Calculated properties

Nb1 S2 Se2 V1 in P-3m1, FM spin arrangement by r²SCAN+rVV10 → atomic volume 20.0 Å³/atom
Ba1 Cu2 P2 in P4/nmm, (001)-plane biaxial strain: -1.5% by MACE-MPA-0 (machine-learned potential) → atomic volume 18.3 Å³/atom
Mo1 P2 in P6/mmm by SevenNet-0 (machine-learned potential) → atomic volume 13.3 Å³/atom
Ga1 N2 Ni4 Zn1 in P-6m2 by r2SCAN → atomic volume 10.5 Å³/atom